DFT results

We ran rev-vdW-DF2 on the band of the antisymmetric C-H stretch of CH3 bonded to Si (5 modes per cell) at the reacting site after the step O-H* + HfCl4 → O-HfCl3* + HCl on α-cristobalite SiO2(101) with 2.4 OSiMe3 and 2.4 OH per nm² (1.6 nm² cell) (remark: not checked against measurements; one of several forms of this termination; the product may have lower forms) and found that its infrared intensity (per cell, field normal to the surface) is 1.5 km/mol.